First-principles data

Task: estimate the ωB97X-D3(BJ) result for gaseous SiCl3(OMe)⁺ (doublet, cation of: trichloro(methoxy)silane).
Answer: largest Cl-Si-O angle 107 degrees

Task: estimate the ωB97X-D3(BJ) result for gaseous SiCl3(OSiH3)⁻ (doublet, anion of: trichloro(siloxy)silane).
Answer: largest Cl-Si-O angle (at the central atom) 104 degrees

Task: estimate the ωB97X-D3(BJ) result for gaseous SiCl3(OH) (name: trichloro(hydroxy)silane).
Answer: largest Cl-Si-O angle 111 degrees

Q: What does ωB97X-D3(BJ) give for gaseous SiCl3(OCH2CF3)⁻ (doublet, anion of: trichloro(2,2,2-trifluoroethoxy)silane)?
A: The largest Cl-Si-O angle is 103 degrees.